Ti(0001) (clean surface), ordered monolayer of the amine C6H7N (R-NH2 → RNH2*, R = phenyl)
functional: rev-vdW-DF2
remark: not checked against measurements; r2SCAN+rVV10's magnetism here may be an artefact; a small difference, which magnifies errors; at one density or more, not every molecule is bonded to the surface; at one density or more, a ring has leant over, and binds through its carbons; at one density or more, without spin, though the layer may be magnetic
reaction energy per added molecule (on going from 3.37 to 3.85 per nm², negative if favourable): 3.1 eV
reaction energy per added molecule (on going from 3.85 to 4.49 per nm², negative if favourable): -0.6 eV

Ti atom inserted into amorphous Al3O3N, most stable site in each amorphous cell, cell-averaged
functional: PBEsol on r2SCAN geometries
remark: not checked against measurements; a learned potential made the glass; charge or spin leaves the guest in some cells
transition level above valence band (+1/0): 2.80 eV

TiSi (titanium monosilicide) [Pnma, #62], neutral Si-site vacancy (V_Si)
functional: r²SCAN
remark: not checked against measurements
formation energy (against bulk Si): 2.82 eV

amorphous InGaZnO_x (In/Ga/Zn molar ratio 3/2/1), O atom (neighbours Ga at 1.84 Å (which has 4 O), In at 2.12 Å (5 O), In at 2.21 Å (6 O); 2.47 Å from the defect) at an O vacancy (charge 0; the missing O was bonded to 2 In and 2 Ga; nearest metals Ga at 1.7 Å, Ga at 1.8 Å, In at 2.0 Å, In at 2.4 Å and In at 3.5 Å)
functional: LAK on r2SCAN geometries
remark: such values missed their lab check; a learned potential made the glass; includes a lasting rearrangement of the glass
quadrupole coupling C_Q of ¹⁷O: 3.98 MHz
field-gradient asymmetry η: 0.16

gas-phase reaction Cu(acac)2 + SiCl4 → Cu(acac)Cl + SiCl3OC(CH3)(CHC(CH3)(O)), acac: acetylacetonate
functional: transition-state theory with Eckart tunneling on PW6B95-D3(BJ)//ωB97X-D3(BJ)
remark: not checked against measurements
log10 of the rate constant in cm³ molecule⁻¹ s⁻¹ (100 °C, high-pressure limit): -21.5
log10 of the rate constant in cm³ molecule⁻¹ s⁻¹ (200 °C, high-pressure limit): -20.2
log10 of the rate constant in cm³ molecule⁻¹ s⁻¹ (300 °C, high-pressure limit): -19.4
log10 of the rate constant in cm³ molecule⁻¹ s⁻¹ (400 °C, high-pressure limit): -18.8

AlAs (aluminum arsenide), P interstitial (P_i), charge state -1, free-carrier scattering neglected, defect concentration 1 × 10²⁰ cm⁻³
functional: r2SCAN + T-matrix and Boltzmann transport
remark: this method missed its lab check on dopants that give free carriers; the defect's scattering is probably a little low
lattice thermal conductivity at 300 K (with only the defect's force-constant change, as if it had no mass): 32.4 W/(m K)

monoclinic hafnium oxide, Li–Y defect pair (Li_i–Y_Hf), charge -1, spin 1/2, about C1 symmetry, nucleus: Hf with 7 O at 2.06 to 2.27 Å and 1 Li at 2.44 Å, with the most spin
functional: r2SCAN on HSE06 geometries
remark: this charge is never the stable one
net spin on the atom (in its Voronoi cell): 0.265 electrons

amorphous InGaZnO4 surface with 6.9 OH groups per nm², band of the umbrella of SiH3 bonded to O (mixed with the antisymmetric deformation of SiH3 bonded to O; one mode per cell) at the reacting site before the step O-SiH3* + H2O → O-SiH2(OH)* + H2 (earlier: SiH3(NiPr2) binds at O-H and loses NiPr2 as HNiPr2), cell area 1.2 nm²
functional: GGA-PBEsol
remark: not checked against measurements; one small patch, and a learned potential made the glass; rough, from few k-points
infrared intensity (per cell, summed over both in-plane directions): 160 km/mol

TiI4* dissociation to TiI3* + I* on the (111) face of Si-terminated C54 TiSi2 carrying 5.9 I per nm², surface cell area 1.36 nm²
functional: harmonic transition-state theory on optB88-vdW//rev-vdW-DF2
remark: the same calculation in rev-vdW-DF2 missed its lab check on clean surfaces' barriers; the layer has a lower arrangement that the search missed; the surface itself rearranges; only an estimate, as no saddle converged; may be too fast, as any rise to the separated fragments isn't counted
log10 of the forward rate constant in s⁻¹ (200 °C): -19.0
log10 of the forward rate constant in s⁻¹ (300 °C): -13.6
log10 of the forward rate constant in s⁻¹ (400 °C): -9.9
log10 of the reaction probability per collision from the gas (300 °C, if the layer doesn't block it): -24.4

β-silicon nitride, Ir interstitial (Ir_i), charge +2, spin 1/2, about Ci symmetry, nucleus: Si with 4 N at 1.71 to 1.76 Å, 3.51 Å from the atom with the most spin, mean of 2 alike
functional: PBEsol on HSE06 geometries
net spin on the atom (in its Voronoi cell): 0.004 electrons

gaseous AsOBr3, name: tribromooxoarsenic
functional: binary-encounter-Bethe (BEB) theory on G0W0 levels//ωB97X-D3(BJ)
remark: not checked against measurements
total electron-impact ionization cross section at 12 eV: 0.318 Å²
total electron-impact ionization cross section at 15 eV: 2.72 Å²
total electron-impact ionization cross section at 20 eV: 6.90 Å²
total electron-impact ionization cross section at 30 eV: 12.2 Å²
total electron-impact ionization cross section at 50 eV: 16.2 Å²
total electron-impact ionization cross section at 70 eV: 16.8 Å²

reaction of adsorbed EtCp with adsorbed O to form cyclo[C(CH2CH2)CHCHCHCH]* and OH* on the Ir(100) surface
functional: optB88-vdW//rev-vdW-DF2
remark: the same calculation in rev-vdW-DF2 missed its lab check
activation barrier from the separately adsorbed reactants: 1.01 eV

Cl substituted for Al at the (211) twin boundary of θ-phase CuAl2, solute coverage of one atom per 0.74 nm²
functional: GGA-PBEsol
remark: not checked against measurements
Rice-Wang change in the work of separation per solute atom (negative if embrittling) (solute left where the cleavage finds it): -2.22 eV

adsorbate-free Al (111) facet, C atom (in C8H13Pt; bonded to 3 H and C) of the adsorbed product of the step Pt(MeCp)Me3 → Pt(MeCp)Me2* + Me*, surface coverage 0.91 nm⁻²
functional: PBEsol ΔSCF on r2SCAN+rVV10 geometries
remark: not checked against measurements; the product may have lower forms; the hole is probably overscreened in this small cell; a charge-transfer final state, so the main line may lie higher
core-level C 1s binding-energy shift (relative to C bonded to 3 H and C in gaseous Pt(MeCp)Me3, after adding the adsorbate-free surface's work function): -1.10 eV

elementary step HCOOH* → COOH* + H* on CH2CHCH2-covered Rh(211) with 2.8 preadsorbed CH2CHCH2 per nm², surface cell area 1.07 nm²
functional: harmonic transition-state theory on optB88-vdW//rev-vdW-DF2
remark: the same calculation in rev-vdW-DF2 missed its lab check on clean surfaces' barriers; the layer rearranges into a higher form than its reference, and a lower one may exist; any barrier to entering the layer is left out
log10 of the reaction probability per collision from the gas (300 °C, if the layer doesn't block it): -0.9

diffusion of the O self-interstitial in bulk rock-salt MgO, q = 0 e
functional: DD-PBE0
remark: the same calculation in r2SCAN missed its lab check
migration barrier: 1.71 eV

O in-diffusion at Co/Si-terminated CoSi2(110), O coverage 1.2 × 10¹⁴ cm⁻², on-surface → subsurface (to 2.15 Å depth), lowest-energy site for each
functional: RPBE on rescaled rev-vdW-DF2 geometries
remark: not checked against measurements; a lower route may have been missed
overall barrier (without zero-point energy): 3.48 eV

bare (0001)-oriented Ru, band of the C-H stretch of CH3 bonded to N (the 3rd highest in wavenumber of 5 such; one mode per cell) at the reacting site after the step Hf(NMe2)4 → Hf(NMe2)3* + NMe2*, cell area 1.0 nm²
functional: rev-vdW-DF2
remark: not checked against measurements; the product may have lower forms
infrared intensity (per cell, field normal to the surface): 1.6 km/mol

Pd (palladium) [Fm-3m, #225], P bound to a monovacancy, vacancies in thermal equilibrium, PH3 and H2 partial pressures of 1 bar each, neglecting compound formation
functional: RPBE on rescaled r2SCAN geometries
remark: not checked against measurements; run without spin, though r2SCAN would give the crystal moments; beyond the dilute limit, so only a formal value
log10 of the solubility in P atoms per host atom (100 °C): 13.2
log10 of the solubility in P atoms per host atom (400 °C): 8.4
log10 of the solubility in P atoms per host atom (800 °C): 6.3

Co5 cluster adsorbed on clean RuAl(110), putative global minimum, unreacted with the surface
functional: r2SCAN+rVV10
remark: this method missed its lab check; the program warned about an electronic state; the slab's magnetism may be an artefact
binding energy per atom against isolated adatoms (positive if bound): 0.32 eV
binding energy per atom against free atoms (positive if bound): 4.33 eV
energy to split into adsorbed clusters of 3 and 2 atoms: 1.22 eV

MoP [P-6m2], Ga on Mo's site
functional: optB86b-vdW on r2SCAN geometries
remark: not checked against measurements
solution energy (against bulk Ga and bulk Mo): 3.45 eV

HfB2 [P6/mmm], Ir on Hf's site, rich limits set by the pure elements or spontaneous vacancies, ignoring other compounds
functional: RPBE on r2SCAN geometries
remark: not checked against measurements; may not be converged with the cell's size
solution energy (Hf-rich, Ir from bulk Ir): 5.19 eV
solution energy (B-rich, Ir from bulk Ir): 2.25 eV

otherwise clean InN(10-10), reaction NH3(g) + H* → NH2* + H2(g) (exchange with a surface group; the molecule's H atom bonds to the surface group's H atom, and the rest of the molecule stays on the surface) at a surface In atom, 1.61 nm² cell
functional: HSE06-D3(BJ)//r2SCAN+rVV10
remark: not checked against measurements; a lower path may exist
activation barrier (from the adsorbed state): 1.81 eV
transition-state energy (relative to the separated reactants): 0.28 eV
reverse barrier (from the adsorbed products): 0.59 eV

Ti substituting for Co at the coincidence interface of Si-terminated CoSi2(111) with Si-terminated 3C-SiC(111), one solute atom per 1.10 nm², matched at 9:13 surface cells, rotated by 13.9°, SiC strained by 1.5% and 1.5%
functional: RPBE
remark: not checked against measurements; an idealized interface, with no sites tried inside the SiC; may depend strongly on the coverage; the solute relaxes over 1 Å off that site
segregation energy from its most stable form, off the lattice sites beside an empty Co site, in bulk CoSi2 (negative if bound) (most stable site): -0.59 eV

chlorinated alpha-Al2O3(0001), terminal Cl at 5.1 per nm² and bridging OH at 5.1 per nm², reaction O-H* + ZrCl4 → O-ZrCl3* + HCl (first ligand exchange), 1.37 nm² supercell
functional: r2SCAN+rVV10
remark: not checked against measurements; includes a rearrangement after desorption
desorption energy of the gaseous product: -0.25 eV

a-In-Zn-O (cation ratio In:Zn = 1:1), O atom (bonded to 3 In and 1 Zn; 2.44 Å from the defect) at an O vacancy with one H 2.3 Å away (charge -1; as H on metal; the missing O was bonded to 1 In and 3 Zn; the metals nearest to the vacant site are In at 1.5 Å, Zn at 1.7 Å, Zn at 1.9 Å, Zn at 2.4 Å and Zn at 3.4 Å)
functional: r²SCAN
remark: such values missed their lab check; a learned potential made the glass; it may ionize in a larger cell; metals trap two of the electrons, and in HSE06 such forms are almost never as stable as charge +1; the sign means little, as η is near 1
quadrupole coupling C_Q of ¹⁷O: -0.78 MHz
field-gradient asymmetry η: 0.92

Cl-adsorbed GaAs(110) (θ = 3.0 Cl/nm², initially adsorbate-free surface), reaction Cl(g) → Cl(surface), 1.35 nm² surface cell
functional: r2SCAN+rVV10
remark: this method missed its lab check on metals; a rebuilt layer, which a real surface needn't reach
mean reaction energy (from zero up to this coverage): -3.35 eV

Ti-site Ta at the coherently matched interface of TiSi2(001) (C54 structure) with SiO2(0001) (α-quartz, O termination), interfacial area of 0.59 nm² per solute, 1:1 surface-cell matching, rotated 0.1°, strains of -2.9% and -3.4% applied to SiO2, a the shortest and c the longest lattice axis
functional: r²SCAN
remark: not checked against measurements; an idealized interface, with no sites tried inside the SiO2; the host has moments that may be an artifact; the conductor would break within itself first; the fracture surfaces are metastable; the bare oxygen-rich face may have a lower form
free-surface segregation energy from a substitutional site in bulk TiSi2 (negative if bound) (solute on the TiSi2 fracture surface): 0.11 eV

amorphous In-Ga-Zn oxide (In:Ga:Zn = 1:3:6), In atom (bonded to 5 O; 2.97 Å from the defect) at interstitial H (charge +1; as a hydroxyl; nearest metals Ga at 2.5 Å, Zn at 2.6 Å, In at 3.0 Å, Zn at 3.0 Å and Zn at 3.1 Å)
functional: r²SCAN
remark: such values missed their lab check, which had only other elements; a learned potential made the glass
quadrupole coupling C_Q of ¹¹⁵In: 461 MHz
field-gradient asymmetry η: 0.28

gas-phase dissociative electron attachment e⁻ + TePh2 → TePh + Ph⁻
functional: B2GP-PLYP-D3(BJ)//ωB97X-D3(BJ)
remark: not checked against measurements
thermochemical threshold energy at 0 K: 1.72 eV

PtAl2 [Fm-3m], interstitial N, having pushed one Pt off its site
functional: r²SCAN
distance from the N defect atom to the nearest Pt site of the perfect lattice: 0.94 Å

an O vacancy near the interface of Al2O3 on In-terminated InP(001), 3.5 Å into the amorphous Al2O3 from interface 1, the upper cation-terminated (001) face of InP against Al2O3, at a site bonded to 3 Al, Fermi level at the VBM of InP, against O2 molecules
functional: HISS
remark: one site in one model; includes a wider rearrangement of the stack; a lower structure may be missing; not checked against measurements
formation energy (charge +2): 3.37 eV